Calculated properties

* previously adsorbate-free (110) face of rutile-structure GeO₂ loaded with 5.6 HF per square nanometer, 1.07 nm² cell: r2SCAN+rVV10 (remark: sensitive to the slab's thickness) broken backbonds per supercell 0
* rock salt Al0.67Sc0.33N with Zn on 2.08% of the cation sites and Ti on 2.08% of the cation sites, stress-free, one quasi-random Al30Sc16TiZnN48 cell: r2SCAN (remark: not checked against measurements) lattice parameter a 4.228 Å
* a-In–Ga–Zn–O with cation ratio In:Ga:Zn = 4:1:1, In atom (bonded to 6 O at 2.11 to 2.63 Å), defect-free, quenched sample 5: LAK on r2SCAN geometries (remark: such values missed their lab check, which had only other elements; a learned potential made the glass) ¹¹⁵In C_Q 197 MHz
* low-cristobalite SiO₂(101) with 4.9 single silanol groups per square nanometre, reaction O-HfCl3* + AcOH → O-HfCl2(OAc)* + HCl (co-reactant's ligand exchange; following O-H* + HfCl4 → O-HfCl3* + HCl; the grafted Hf is bonded to one O and one OH of the surface), 1.63 nm² cell: HSE06-D3(BJ)//r2SCAN+rVV10 (remark: not checked against measurements) E_ads of the unreacted molecule (negative = bound) -1.24 eV, energy change on going from the separated reactants to the separated products -0.27 eV